Q: What does r2SCAN+rVV10 give for Pu2Br3Cl (C2/m)?
A: The Pu–Cl nearest-neighbor distance is 2.86 Å and the Pu–Br nearest-neighbor distance is 3.01 Å.

Q: What does HSE give for BaCa2P2 (No. 164)?
A: The computed Eg^dir is 2.25 eV and the computed band gap in the presence of spin-orbit coupling is 2.16 eV.